## the gas-phase reaction MgCp(iPr) → MgCp + iPr
a collision-limit estimate on PBE0-D3(BJ) results
remark: not checked against measurements
log10 of an upper bound on the high-pressure rate constant in s⁻¹ (200 °C): -3.9
log10 of an upper bound on the high-pressure rate constant in s⁻¹ (300 °C): -0.1
log10 of an upper bound on the high-pressure rate constant in s⁻¹ (400 °C): 2.7

## substitutional N at the O site in a-InGaZnO with In:Ga:Zn = 4:2:3
r2SCAN results
remark: a learned potential made the glass; not checked against measurements, and a related check on crystals missed; a single hole may be bound too weakly
standard deviation over sites of the effective correlation energy U: 0.42 eV

## a-HfO$_2$ (6.7 OH/nm²), reaction [C6H5S]* + Hf(NMe2)4 → NMe2* + [C6H5S]Hf(NMe2)3 (Hf(NMe2)4 = tetrakis(dimethylamido)hafnium) at a full inhibitor layer of benzenethiol (bound by PhSH + OH* → C6H5S* + H2O; 4.2 per nm²), 1.19 nm² cell
r2SCAN+rVV10 results
remark: not checked against measurements; one patch of a glass that a learned potential made
reaction energy (from the separated reactants to the adsorbed products): -0.67 eV
reaction energy (from the separated reactants to the separated products): 0.06 eV

## initially bare amorphous Al2O3, after adsorbing 9.9 HCl per nm², 1.11 nm² cell
r2SCAN+rVV10 results
remark: a rebuilt layer, which a real surface needn't reach; from a provisional projection; one patch of a glass that a learned potential made
mean Cl-Al ICOHP (added Cl bonded to 1 Al): -6.83 eV
mean Cl-Al bond order ICOBI (added Cl bonded to 1 Al): 0.80

## an isolated pair of neutral Sc and Ti atoms, lowest electronic state found, spin-unrestricted
scalar-relativistic CCSD(T) results
remark: unlike r2SCAN's
net number of unpaired spins (1.2 Å apart): 1

## gaseous RuCp(allyl), name: (allyl)(cyclopentadienyl)ruthenium
PBE0-D3(BJ)//ωB97X-D3(BJ) results
remark: not checked against measurements
vertical ionization energy: 6.91 eV
adiabatic ionization energy: 6.63 eV
vertical electron affinity: 0.28 eV
adiabatic electron affinity: 0.65 eV
anion vertical detachment energy: 1.02 eV

## amorphous InGaZnO_x (In/Ga/Zn molar ratio 3/2/1), Ga atom (bonded to 4 O; 3.38 Å from the defect) at interstitial H (charge +1; as a hydroxyl; nearest metals In at 2.5 Å, In at 2.7 Å, In at 2.7 Å, In at 2.9 Å and Ga at 2.9 Å)
r2SCAN results
remark: such values missed their lab check; a learned potential made the glass; the sign means little, as η is near 1
quadrupole coupling C_Q of ⁷¹Ga: 11.7 MHz
field-gradient asymmetry η: 0.95

## γ-ZrNiH$_3$, r2SCAN structure, axes a < c < b
r2SCAN + SOC + Boltzmann transport with a constant relaxation time results
remark: the same calculation in r2SCAN missed its lab check on Hall coefficients for a constant mean free path; a component's sign depends on the scattering that is assumed
ordinary weak-field Hall coefficient at 295 K (negative if electron-like) (field along a): 0.028 ×10⁻¹⁰ m³/C
ordinary weak-field Hall coefficient at 295 K (negative if electron-like) (field along b): -0.186 ×10⁻¹⁰ m³/C
ordinary weak-field Hall coefficient at 295 K (negative if electron-like) (field along c): 1.82 ×10⁻¹⁰ m³/C
ordinary weak-field Hall coefficient at 295 K (negative if electron-like) (averaged over directions): 0.555 ×10⁻¹⁰ m³/C

## the reaction MoO2Br2* + Si* → MoO2Br* + SiBr* on Si-terminated tetragonal MoSi2(112) precovered with 12.1 O per nm², 1.24 nm² cell
optB88-vdW//rev-vdW-DF2 results
remark: this method puts whole depositions too far uphill; the surface itself rearranges; the layer rearranges into a higher form than its reference, and a lower one may exist; it may split as it lands; the layer has a lower arrangement that the search missed; may include a further rebuilding of the surface
reaction energy (each species adsorbed separately): -0.43 eV

## gas-phase reaction SiCl(CH3)3 + Si(OH)2(OSiH3)2 → Si(CH3)3(OSi(OH)(OSiH3)2) + HCl, second reactant: a molecular model of a geminal silanol; surface modeled: silica
transition-state theory with Eckart tunneling on ωB97M-V//ωB97X-D3(BJ) results
remark: not checked against measurements
log10 of the reaction probability per collision (100 °C, high-pressure limit): -21.1
log10 of the reaction probability per collision (200 °C, high-pressure limit): -18.2
log10 of the reaction probability per collision (300 °C, high-pressure limit): -16.4
log10 of the reaction probability per collision (400 °C, high-pressure limit): -15.1

## gaseous GaMe2(dmp), name: (3-dimethylaminopropyl)dimethylgallium
r2SCAN-D4//ωB97X-D3(BJ) results
remark: not checked against measurements
vertical ionization energy: 8.00 eV
adiabatic ionization energy: 7.08 eV

## alpha-GeSe [Pnma], P on Ge's site
r2SCAN+rVV10 with HSE06 band edges results
remark: this method missed its lab check
transition level above valence band (+1/-1): 0.88 eV
transition level below conduction band (+1/-1): 0.47 eV

## SiGe (space group F-43m) doped with Al to 1.5×10²¹ cm⁻³ (6.25% substitution of Si), ordered alloy, periodic array of neutral dopants, at the undoped r2SCAN lattice, no spin-orbit coupling
TASK on r2SCAN geometries results
remark: not checked against measurements
band velocity relative to the undoped band's (corrected for the array's band folding, at the Fermi surface): 0.98
spectral weight kept by the unfolded band (at the Fermi surface): 84 %
share of the band on Al (at the Fermi surface): 4.1 %
share of the band on the replaced atom before doping (at the Fermi surface): 2.5 %

## Si(nPr)(OMe)3 adsorbed on β-Si3N4(0001) with 6.0 F and 6.0 NH per nm², coverage 0.67 per nm², intact
r2SCAN+rVV10 results
shortest hydrogen bond (N-H···O, from the surface's H to the acceptor): 2.02 Å
largest change in Si-O bond length on adsorption: 0.013 Å
largest change in C-O bond length on adsorption: 0.012 Å

## AlHF$_2$_ads on rhodium (111)
optB88-vdW//rev-vdW-DF2 results
remark: the same calculation in rev-vdW-DF2 missed its lab check; a bond is so stretched that an adsorbate may be little more than its pieces
adsorption energy (negative if bound): -2.30 eV
formation energy (against Al(s), HF(g) and H2(g)): -4.79 eV

## amorphous InGaZnO$_4$ (a-InGaZnO$_4$), O atom (bonded to 2 In, 1 Ga and 1 Zn; 2.92 Å from the defect) at an O vacancy holding one H (charge +1; as H on metal; the missing O was bonded to 3 In and 1 Ga; nearest metals Ga at 1.9 Å, In at 2.2 Å, In at 2.4 Å, In at 2.6 Å and Ga at 3.6 Å)
LAK on r2SCAN geometries results
remark: such values missed their lab check; a learned potential made the glass; the sign means little, as η is near 1
quadrupole coupling C_Q of ¹⁷O: -1.09 MHz